Within DFT (r2SCAN), a V_N–H pair near the SiO2/GaN heterointerface on the polar faces (1.3 Å into the GaN from interface 1, the Ga face, (0001), of GaN against SiO2) (remark: one site in one model; includes a wider rearrangement of the stack; its depth differs with its charge; the same calculation in HSE06 missed its lab check) is found to have an energy of the +2/0 transition level relative to the valence-band edge of GaN of 1.38 eV. Within TASK, a Si dangling bond (backed by three N) after F addition, near the interface of Si3N4 on the polar faces of GaN (1.0 Å into the amorphous Si3N4 from interface 2, the N face, (000-1), of GaN against Si3N4) (remark: one site in one model; one charge is only metastable; the glass itself may hold the carrier; a lower structure may be missing; the carrier is trapped on other atoms nearby; the same calculation in HSE06 missed its lab check) is found to have an energy of the +1/0 transition level relative to the valence-band edge of GaN of 0.01 eV. a Ga vacancy with added 2 H near the interface of Al2O3 on GaN(0001) (0.8 Å into the GaN from interface 1, the Ga face, (0001), of GaN against Al2O3) was studied in hybrid DFT (HSE06) (remark: one site in one model; a metastable level; includes a wider rearrangement of the stack; this method missed its lab check), where its energy of the +3/+2 transition level relative to the valence-band edge of GaN equals 1.19 eV. Within hybrid DFT (HSE06), interstitial O in the near-interface region of the HfO2/GaN(0001) system (1.0 Å into the amorphous HfO2 from interface 1, the Ga face, (0001), of GaN against HfO2, bonded to 2 Ga + 1 N at charge +2, bonded to 1 Ga + 2 Hf at charge -2) (remark: one site in one model; the defect moves or rebonds away from this site; its depth differs with its charge; this method missed its lab check) is found to have an energy of the +2/0 transition level relative to the valence-band edge of GaN of 0.56 eV, a (+2/0) charge transition level below the CBM of GaN of 2.65 eV, a (+2/0) charge transition level above the VBM of amorphous HfO2 of 1.56 eV and an Ec − E(+2/0), amorphous HfO2 of 3.99 eV. Within HISS, a near-interface V_Ga at Al2SiO5/GaN(0001) (6.1 Å into the GaN from interface 1, the Ga face, (0001), of GaN against Al2SiO5, at a site bonded to 4 N) (remark: one site in one model; a metastable level in HSE06; the defect moves or rebonds away from this site; a broken-symmetry spin state; the same calculation in HSE06 missed its lab check) is found to have an energy of the +2/+1 transition level relative to the valence-band edge of GaN of 0.72 eV.